Calculated properties

crystal; case; functional; remark; initial-state O 1s core-level binding energy shift relative to the O average in the defect-free film [eV]; defect-induced initial-state shift in the O 1s binding energy of the same atom [eV]
InGaZnO4 with an amorphous structure; "O atom (bonded to 2 In, 1 Ga and 1 Zn; 3.39 Å from the defect) (the lower in shift of 2 such) at an O vacancy (charge 0; the missing O was bonded to 1 In, 1 Ga and 2 Zn; nearest metals In at 1.7 Å, Zn at 1.9 Å, Zn at 2.1 Å, Ga at 2.6 Å and In at 3.3 Å)"; r²SCAN; "not checked against measurements; a learned potential made the glass; with the core hole its sign may differ"; -0.30; -0.12